crystal; system; theory; Ta–C distance for the bond formed in the reaction, in the product [Å]
hydroxylated (101) surface of α-cristobalite SiO2, 4.9 OH nm⁻², all single silanols; "reaction O-TaCl4* + AlEt3 → O-TaEtCl3* + AlEt2Cl (ligand swap with a co-reactant; following O-H* + TaCl5 → O-TaCl4* + HCl; the grafted Ta is bonded to one O and one OH of the surface), surface supercell of 1.63 nm²"; r²SCAN+rVV10; 2.15